r2SCAN meta-GGA predicts that Ba₂MgPtO₆ (#225) has an ε_2 at 0.5 eV excluding the intraband (Drude) term of 4.3, an ε_2 at 0.75 eV excluding the intraband (Drude) term of 3.2, an ε_2 at 1 eV excluding the intraband (Drude) term of 6.3, an ε_2 at 1.25 eV excluding the intraband (Drude) term of 4.2, an ε_2 at 1.5 eV excluding the intraband (Drude) term of 7.0 and an ε_2 at 2 eV excluding the intraband (Drude) term of 2.2. r2SCAN meta-GGA gives Y₂MgAg₃ (#164) an ε_2 at 0.5 eV excluding the intraband (Drude) term of 115, an ε_2 at 0.75 eV excluding the intraband (Drude) term of 39, an ε_2 at 1 eV excluding the intraband (Drude) term of 16, an ε_2 at 1.25 eV excluding the intraband (Drude) term of 11, an ε_2 at 1.5 eV excluding the intraband (Drude) term of 9.3 and an ε_2 at 2 eV excluding the intraband (Drude) term of 8.2. r2SCAN meta-GGA predicts that Pt₅Zn₄Al (#123) has an ε_2 at 0.5 eV excluding the intraband (Drude) term of 29, an ε_2 at 0.75 eV excluding the intraband (Drude) term of 16, an ε_2 at 1 eV excluding the intraband (Drude) term of 14, an ε_2 at 1.25 eV excluding the intraband (Drude) term of 17, an ε_2 at 1.5 eV excluding the intraband (Drude) term of 14 and an ε_2 at 2 eV excluding the intraband (Drude) term of 12. r2SCAN meta-GGA predicts that ordered Zr₂In₀.₅Ga₀.₅ (#124) has an ε_2 at 0.5 eV excluding the intraband (Drude) term of 70, an ε_2 at 0.75 eV excluding the intraband (Drude) term of 35, an ε_2 at 1 eV excluding the intraband (Drude) term of 28, an ε_2 at 1.25 eV excluding the intraband (Drude) term of 23, an ε_2 at 1.5 eV excluding the intraband (Drude) term of 17 and an ε_2 at 2 eV excluding the intraband (Drude) term of 16. r2SCAN meta-GGA gives LaYGaAl (#38) an ε_2 at 3 eV excluding the intraband (Drude) term of 12 and an ε_2 at 5 eV excluding the intraband (Drude) term of 11. r2SCAN meta-GGA gives Zr6CN2 (P-31m) an ε_2 at 3 eV excluding the intraband (Drude) term of 11 and an ε_2 at 5 eV excluding the intraband (Drude) term of 8.9. r2SCAN meta-GGA predicts that Ag₃Sn (#139) has an ε_2 at 3 eV excluding the intraband (Drude) term of 8.6 and an ε_2 at 5 eV excluding the intraband (Drude) term of 4.1. r2SCAN meta-GGA predicts that LaPd₅Sn₂ (#71) has an ε_2 at 0.5 eV excluding the intraband (Drude) term of 52, an ε_2 at 0.75 eV excluding the intraband (Drude) term of 27, an ε_2 at 1 eV excluding the intraband (Drude) term of 29, an ε_2 at 1.25 eV excluding the intraband (Drude) term of 28, an ε_2 at 1.5 eV excluding the intraband (Drude) term of 20 and an ε_2 at 2 eV excluding the intraband (Drude) term of 15. r2SCAN meta-GGA gives ZrFe₆Sn₆ (#191) an ε_2 at 3 eV excluding the intraband (Drude) term of 20 and an ε_2 at 5 eV excluding the intraband (Drude) term of 10. r2SCAN meta-GGA gives Ca₃Ni₄Ge₄ (#71) an ε_2 at 3 eV excluding the intraband (Drude) term of 6.7 and an ε_2 at 5 eV excluding the intraband (Drude) term of 6.3. r2SCAN meta-GGA gives ZrMn₂Ga₅ (#139) an ε_2 at 0.5 eV excluding the intraband (Drude) term of 47, an ε_2 at 0.75 eV excluding the intraband (Drude) term of 36, an ε_2 at 1 eV excluding the intraband (Drude) term of 34, an ε_2 at 1.25 eV excluding the intraband (Drude) term of 30, an ε_2 at 1.5 eV excluding the intraband (Drude) term of 29 and an ε_2 at 2 eV excluding the intraband (Drude) term of 28. r2SCAN meta-GGA gives A15 Ta₃Au an ε_2 at 3 eV excluding the intraband (Drude) term of 17 and an ε_2 at 5 eV excluding the intraband (Drude) term of 8.9.